Formula  Case  Method  Remark  Result
bare MgO(100) surface  one impact of a neutral 15 eV Ar atom, normal incidence, aimed 0.1 Å from the highest atom (O), path passing 0.09 Å from O at the top and 0.10 Å from Mg 2.1 Å below the top, slab at 0 K, depth below the host's highest atom (negative above)  r2SCAN molecular dynamics  the total energy wasn't well conserved; one trajectory, not a mean  E$_{kin}$ of the slab at 76.3 fs 4.37 eV; E$_{kin}$ of the slab at 94.1 fs 6.64 eV; E$_{kin}$ of the slab at 109.1 fs 5.56 eV; E$_{kin}$ of the slab at 124.1 fs 5.30 eV; E$_{kin}$ of the slab at 139.1 fs 6.05 eV; E$_{kin}$ of the slab at 181.1 fs 3.54 eV
monoclinic HfO$_{2}$(-111) after fluorination to a coverage of 18.3 F/nm²  one impact of a neutral 50 eV Kr atom, normal incidence, impact parameters 1.14 Å to F (1.0 Å above the surface) and 1.30 Å to Hf (0.5 Å below), slab at 0 K, depth measured from the topmost host atom, positive inward  r2SCAN molecular dynamics  one trajectory, not a mean  E$_{kin}$ of the slab at 316.2 fs 16.20 eV; E$_{kin}$ of the slab at 522.7 fs 11.43 eV
silicon (100)-(2×1) with each dimer atom bonded to one chlorine, after 6.8 per nm² of the chlorine is replaced by fluorine  one impact of a neutral 25 eV Ar atom, normal incidence at 0 K, aimed 0.1 Å off the highest Si, the path missing an F 1.5 Å above the top by 0.59 Å and a top-level Si by 0.10 Å, z measured downward from the host's highest atom, negative above it  r2SCAN molecular dynamics  one trajectory, not a mean  E$_{kin}$ of the slab at 1.2 fs 0.00 eV; E$_{kin}$ of the slab at 7.1 fs 0.00 eV; E$_{kin}$ of the slab at 13 fs 0.06 eV; E$_{kin}$ of the slab at 20.4 fs 4.04 eV; E$_{kin}$ of the slab at 30.5 fs 16.28 eV; E$_{kin}$ of the slab at 43.4 fs 15.54 eV
p(2×2)-reconstructed clean Ge(100) with buckled dimers  one impact of a neutral 25 eV Ar atom, arriving at 90° to the surface plane, directed at a point 0.1 Å from the highest germanium atom, line of approach 0.10 Å from top Ge and 1.87 Å from Ge 1.6 Å down from the top, target at 0 K, depths beneath the host's outermost atom, negative toward the vacuum  r2SCAN molecular dynamics  one trajectory, not a mean  E$_{kin}$ of the slab at 1.2 fs 0.00 eV; E$_{kin}$ of the slab at 7.1 fs 0.00 eV; E$_{kin}$ of the slab at 13.1 fs 0.00 eV; E$_{kin}$ of the slab at 19.2 fs 0.11 eV; E$_{kin}$ of the slab at 26.6 fs 5.24 eV; E$_{kin}$ of the slab at 31.3 fs 16.24 eV
a-Si$_{3}$N$_{4}$ with F and NH (rearranged structure)  one impact of a neutral 25 eV Cl atom, impinging normally, impact parameters 1.77 Å (H, 0.7 Å above the top) and 1.30 Å (N, at the top), slab 0 K, depth below the host's uppermost atom, negative if above  r2SCAN molecular dynamics  one trajectory, not a mean; a learned potential made the glass  E$_{kin}$ of the slab at 46.8 fs 11.06 eV; E$_{kin}$ of the slab at 96.7 fs 7.59 eV; E$_{kin}$ of the slab at 170 fs 9.67 eV; E$_{kin}$ of the slab at 250.4 fs 8.32 eV; E$_{kin}$ of the slab at 331.2 fs 8.90 eV
F-dosed clean W(110), 14.2 F atoms/nm²  one impact of a neutral 15 eV Ar atom, impact along the surface normal, b = 1.68 Å relative to F 1.6 Å above the top and b = 1.37 Å relative to F 1.3 Å above the top, slab at 0 K, depths from the host's highest atom, sign negative above it  r2SCAN molecular dynamics  one trajectory, not a mean  E$_{kin}$ of the slab at 1.3 fs 0.00 eV; E$_{kin}$ of the slab at 8.9 fs 0.00 eV; E$_{kin}$ of the slab at 16.6 fs 0.04 eV; E$_{kin}$ of the slab at 26.2 fs 1.53 eV; E$_{kin}$ of the slab at 40.2 fs 3.65 eV; E$_{kin}$ of the slab at 57.2 fs 5.80 eV
bare TiN(100) surface  one impact of a neutral 35 eV Ar atom, normal incidence, aimed 0.1 Å from the highest atom (N), path passing 0.10 Å from N at the top and 0.10 Å from Ti 2.2 Å below the top, slab at 0 K, depth below the host's highest atom (negative above)  r2SCAN molecular dynamics  one trajectory, not a mean  E$_{kin}$ of the slab at 188 fs 8.89 eV; E$_{kin}$ of the slab at 229.8 fs 9.43 eV
reconstructed a-Al$_{2}$O$_{3}$ surface with F  one impact of a neutral 5 eV H atom, normal incidence at 0 K, aimed 0.1 Å off the highest Al, the path missing an F 1.3 Å above the top by 0.84 Å and a top-level Al by 0.10 Å, z measured downward from the host's highest atom, negative above it  r2SCAN molecular dynamics  one trajectory, not a mean; a learned potential made the glass  E$_{kin}$ of the slab at 12.2 fs 0.38 eV; E$_{kin}$ of the slab at 14.7 fs 0.41 eV; E$_{kin}$ of the slab at 19.2 fs 0.30 eV; E$_{kin}$ of the slab at 23.8 fs 0.32 eV; E$_{kin}$ of the slab at 26.1 fs 0.36 eV; E$_{kin}$ of the slab at 30.5 fs 0.44 eV